Simulation summary

With r²SCAN on r²SCAN+rVV10 geometries, we obtain for a Xe atom (bonded to Al of the surface) of reacted XeF2 (split into Xe (on Al) and 2 × F (on Al)) on bare (10-10) face of AlN (θ = 1.08 nm⁻²) (remark: other products may be lower) a Bader charge of Xe (ground state) of 0.02 e, a Bader charge of Xe (with the core hole, counting its charge) of 0.91 e and an adsorbate's gain of Bader electrons with the core hole (which overstates the charge transfer) of 0.12. Calculations on one Xe atom in amorphous GeSe2 (at one cell's bottleneck, in a ring of 10 Ge and 10 Se atoms, centred 2.48 Å from the nearest atom of the undisturbed glass, closest contact Xe to Se 3.20 Å, at the transition state) with r²SCAN+rVV10 (remark: a learned potential made the glass; the top is approximate, as no saddle converged) yield a Bader charge of Xe of 0.02 e, a largest displacement of an atom of the glass of 1.34 Å and a strain energy of the glass of 0.75 eV.